Computed values

## Al8As7Sb (space group Pm)
DFT (PBEsol) results
hole effective mass (harmonic mean over directions): 0.286 mₑ
Voigt–Reuss–Hill shear modulus: 36.38 GPa
VRH-averaged elastic modulus E: 92.88 GPa
ν (Hill average): 0.276
hardness (Vickers, empirical estimate): 5.494 GPa

## Hf₃Zr₃Ti₂O₁₆ (space group C2)
SevenNet-l3i5 (machine-learned potential) results
remark: without LO-TO splitting
highest phonon wavenumber at q = 0 (without LO–TO splitting): 756 cm^-1

## pyrite-type MgTe2 (space group Pa-3), -1.5% biaxial strain in the (111) plane
DFT (PBEsol) results
remark: without LO-TO splitting
highest phonon wavenumber at q = 0 (without LO–TO splitting): 240 cm^-1

## ZnWO₃ (space group C2/m)
DFT (PBE) results
wavenumber of the lowest-lying optical phonon at the Brillouin zone centre (negative if imaginary): 91.55 cm^-1

## Pb3SnSe4 (space group P4/mmm), +0.8% uniaxial strain along [110]
DFT (PBE) results
average transverse strain: -0.040 %

## MgCo7O8 (space group P3m1), +1.5% uniaxial strain along [0001]
MACE-MPA-0 (machine-learned potential) results
remark: not the ground state
volume: 12.5 Å^3/atom

## BiSbTe₄ (space group P6̄m2)
PBE+D3(BJ) results
volume: 31.0 Å^3/atom

## Sc₂PbZrO₆ (space group R32)
DFT (PBE) results
computed energy gap: 2.37 eV